Simulation summary

r2SCAN gives rhombohedral BaPtSrZn (No. 160) a unit-cell parameter a of 4.473 angstrom, a cell length c of 24.50 angstrom, a crystal density of 5.696 g/cm3 and an average nearest-neighbour interatomic distance of 2.937 angstrom.

HISS predicts that Li2BeSiTe4 (I-4) (at 6 GPa) has a computed direct band gap of 2.440 eV.

HSE06 gives cubic InMgNiPd (No. 216) a lowest optical phonon frequency at Γ (imaginary shown as negative) of 113.3 cm-1.

B1WC gives orthorhombic ordered BaS0.25Se0.75 (No. 65) (-1.2% (100) biaxial strain) a computed direct band gap of 2.861 eV.